| Compound | System | Method | Remark | Result |
|---|---|---|---|---|
| Si–C bond cleavage in the SiC or SiCO cluster model Si(OH)3-CH(SiH3)2 by HF in aqueous solution | with 3 extra explicit water molecules and 1 M etchant, via an associative route | r2SCAN-D4/SMD//B3LYP-D4 | this method missed its lab check; the change with temperature is unreliable | decadic logarithm of the Eyring–Polanyi rate per bond in s⁻¹ at 80 °C with etchant at 1 mol dm⁻³ -6.7 |
| the aqueous cleavage of the Si-N bond of Si(SiH3)(NH2)2-NHSiH3 (a cluster model of silicon-rich nitride) by HF2⁻ | 3 further explicit waters, etchant at 1 mol/L, associative path | LC-ωPBE-D3(BJ)/SMD//B3LYP-D4 | this method missed its lab check; the change with temperature is unreliable; probably overstates the barrier, as another protonated group would leave first; ωB97M-V's Si-N barriers are far below those from measured etch rates | decadic logarithm of the Eyring–Polanyi rate per bond in s⁻¹ at 80 °C with etchant at 1 mol dm⁻³ 1.0 |
| the aqueous cleavage of the Ga-O bond of Ga(OH)F(H2O)-OGa(OH)2(H2O) (a cluster model of Ga2O3) by HF | 3 further explicit waters, etchant at 1 mol/L, a path on which the metal first binds the new group | PBE0-D3(BJ)/SMD//B3LYP-D4 | this method missed its lab check; the change with temperature is unreliable; the metal has fewer neighbors than in many solids, so may react far more easily than its film; the metal may hold too few waters; ωB97M-V's barriers on metals are below measured ones; forms with a further bridge, which can be much lower, were left out | decadic logarithm of the Eyring–Polanyi rate per bond in s⁻¹ at 80 °C with etchant at 1 mol dm⁻³ 7.8 |
| aqueous cleavage of the Si-O bond of Si(CH3)3-OSi(CH3)2(OSi(CH3)3) by OH⁻ | with 3 extra explicit water molecules and 1 M etchant, via an associative route | ωB97M-V/C-PCM//B3LYP-D4 | this method missed its lab check; the change with temperature is unreliable | decadic logarithm of the Eyring–Polanyi rate per bond in s⁻¹ at 80 °C with etchant at 1 mol dm⁻³ -1.5 |
| Sn–N bond scission in Sn(OH)3-NHSn(OH)3 (oxidized Sn nitride surface cluster) by aqueous H2O2 with retention of the O–O bond | 3 additional explicit water molecules, 1 M etchant, pathway in which the metal first binds the incoming group | r2SCAN-D4/SMD//B3LYP-D4 | this method missed its lab check; the change with temperature is unreliable; a lower path may exist; the metal has fewer neighbors than in many solids, so may react far more easily than its film; the metal may hold too few waters; ωB97M-V's barriers on metals are below measured ones; forms with a further bridge, which can be much lower, were left out | decadic logarithm of the Eyring–Polanyi rate per bond in s⁻¹ at 80 °C with etchant at 1 mol dm⁻³ -1.6 |
| scission of the Si-N bond of SiF3-NHSiH3 (a Si3N4 model cluster) by HF2⁻ in aqueous solution | with 3 extra explicit water molecules and 1 M etchant, via an associative route | LC-ωPBE-D3(BJ)/SMD//B3LYP-D4 | this method missed its lab check; the change with temperature is unreliable; ωB97M-V's Si-N barriers are far below those from measured etch rates | decadic logarithm of the Eyring–Polanyi rate per bond in s⁻¹ at 80 °C with etchant at 1 mol dm⁻³ 7.4 |
| Si(OSiH3)2(OH)-NHSiH3 + F⁻ reaction in water (Si–N cleavage, silicon oxynitride cluster model) | with 3 extra explicit water molecules and 1 M etchant, via an associative route | LC-ωPBE-D3(BJ)/SMD//B3LYP-D4 | this method missed its lab check; the change with temperature is unreliable; ωB97M-V's Si-N barriers are far below those from measured etch rates | decadic logarithm of the Eyring–Polanyi rate per bond in s⁻¹ at 80 °C with etchant at 1 mol dm⁻³ 0.4 |
| scission of the Si-N bond of Si(NH2)2(OH)-NHSiH3 (a Si3N4 model cluster) by NH2O⁻ in aqueous solution | with 3 extra explicit water molecules and 1 M etchant, via an associative route | r2SCAN-D4/SMD//B3LYP-D4 | this method missed its lab check; the change with temperature is unreliable; ωB97M-V's Si-N barriers are far below those from measured etch rates | decadic logarithm of the Eyring–Polanyi rate per bond in s⁻¹ at 80 °C with etchant at 1 mol dm⁻³ 4.0 |
| the aqueous cleavage of the Si-N bond of Si(NH2)2(OH)-N(SiH3)2 (a cluster model of silicon nitride) by HF with H3O⁺ | 3 further explicit waters, etchant at 1 mol/L, its parts already together, associative path | LC-ωPBE-D3(BJ)/SMD//B3LYP-D4 | this method missed its lab check; the change with temperature is unreliable; probably overstates the barrier, as another protonated group would leave first; ωB97M-V's Si-N barriers are far below those from measured etch rates | lg(k/s⁻¹) per bond from Eyring theory at 80 °C and c(preassociated etchant) = 1 mol/L 6.7 |
| cleavage of the Si–N bond of the silicon nitride cluster model Si(NHSiH3)2F-NHSiH3 by NH3 in aqueous solution | with 3 extra explicit water molecules and 1 M etchant, via an associative route | LC-ωPBE-D3(BJ)/SMD//B3LYP-D4 | this method missed its lab check; the change with temperature is unreliable; ωB97M-V's Si-N barriers are far below those from measured etch rates | decadic logarithm of the Eyring–Polanyi rate per bond in s⁻¹ at 80 °C with etchant at 1 mol dm⁻³ -0.5 |
| wet-etch reaction in which aqueous F⁻ breaks the Si-Si bond of silicon modeled as a Si(SiH3)(OH)2-SiH3 cluster | with 3 extra explicit water molecules and 1 M etchant, via an associative route | r2SCAN-D4/SMD//B3LYP-D4 | this method missed its lab check; the change with temperature is unreliable | decadic logarithm of the Eyring–Polanyi rate per bond in s⁻¹ at 80 °C with etchant at 1 mol dm⁻³ 4.9 |
| Si–O bond cleavage in Si(OH)2F-OSiH3 (a cluster model of SiO2) by OH⁻ in aqueous solution | 1 further explicit water, etchant at 1 mol/L, associative path | LC-ωPBE-D3(BJ)/SMD//B3LYP-D4 | this method missed its lab check; the change with temperature is unreliable; with so few waters the separated reactants lie too high, so the etchant seems too reactive | decadic logarithm of the Eyring–Polanyi rate per bond in s⁻¹ at 80 °C with etchant at 1 mol dm⁻³ 5.3 |